[PBEsol ΔSCF on r2SCAN geometries] anatase TiO2 (space group I41/amd), F on O's site next to Mg on Ti's site, charge -1, atom: Ti with 5 O at 1.83 to 2.03 Å and 1 F at 2.07 Å, 2.1 Å from the defect (remark: such values missed their lab check, which had only other elements): E_B(Ti 2p) − E_B(Ti 2p, perfect crystal) = -0.12 eV
[r2SCAN ΔSCF] TiN(001)/HfO2(010)/TiN(001) heterostructure with HfO2 in the monoclinic phase, Ti atom (bonded to 1 C at 2.03 Å and 5 N at 2.06 to 2.25 Å; bonded to the added C; in the electrode's outer plane) at C on O's site (2.2 Å into the monoclinic HfO2(010) from the electrode's outer plane) in a stack (remark: atoms' shifts narrowly missed their lab check; one small model of the interface; the stack has a lower, rebuilt form; includes a wider rearrangement of the stack): defect-induced shift in the Ti 2p binding energy of the same atom = 0.21 eV
[LAK ΔSCF on r2SCAN geometries] a-Al2O3 between two TiN(001) contacts (5.2 extra O/nm²), Ti atom (bonded to 1 H at 1.98 Å and 5 N at 2.02 to 2.17 Å; bonded to the added H; in the electrode's outer plane) at H on O's site (1.8 Å into the amorphous Al2O3 from the electrode's outer plane) in a stack (remark: atoms' shifts narrowly missed their lab check; one small model of the interface; the stack has a lower, rebuilt form): defect-induced shift in the Ti 2p binding energy of the same atom = -0.50 eV
[r2SCAN ΔSCF] a-HfO2/a-SiO2 capacitor with TiN(001) top and bottom electrodes and an extra 1.7 O atoms per nm², Ti atom (bonded to 5 N at 2.02 to 2.16 Å and 1 F at 2.23 Å; bonded to the added F; in the electrode's outer plane against the amorphous SiO2) at F on O's site (2.1 Å into the amorphous SiO2 from the electrode's outer plane) in a stack (remark: atoms' shifts narrowly missed their lab check; one small model of the interface): defect-induced shift in the Ti 2p binding energy of the same atom = -0.73 eV
[r2SCAN ΔSCF] (001)-oriented monoclinic HfO2 between (001)-oriented Ti3AlC electrodes, Ti atom (bonded to 1 H at 2.03 Å, 2 C at 2.10 to 2.11 Å and 2 Al at 2.80 to 2.96 Å; bonded to the added H; 4.1 Å into the electrode from the electrode's outer plane) at interstitial H (4.1 Å into the electrode from the electrode's outer plane) in a stack (remark: atoms' shifts narrowly missed their lab check; one small model of the interface; the stack's own moments are left out): defect-induced shift in the Ti 2p binding energy of the same atom = -0.03 eV
[r2SCAN ΔSCF] a-ZrO2 between two TiN(001) contacts (5.2 extra O/nm²), Ti atom (bonded to 2 O at 1.86 to 2.00 Å and 5 N at 2.10 to 2.42 Å; bonded to the added O; in the electrode's outer plane) at interstitial O (1.9 Å into the amorphous ZrO2 from the electrode's outer plane) in a stack (remark: atoms' shifts narrowly missed their lab check; one small model of the interface; includes a wider rearrangement of the stack): defect-induced shift in the Ti 2p binding energy of the same atom = 0.29 eV
[LAK ΔSCF on r2SCAN geometries] orthorhombic Hf0.5Zr0.5O2 capacitor with TiN(111) electrodes and an excess of 5.6 oxygen atoms per nm², Ti atom (bonded to 1 O at 2.00 Å and 6 N at 2.12 to 2.23 Å; bonded to the added O; 2.5 Å into the electrode from the electrode's outer plane that the polarization points away from) at interstitial O (2.6 Å into the electrode from the electrode's outer plane that the polarization points towards) in a stack (remark: atoms' shifts narrowly missed their lab check; one small model of the interface; the oxide has a head-to-head domain wall): defect-induced shift in the Ti 2p binding energy of the same atom = 0.35 eV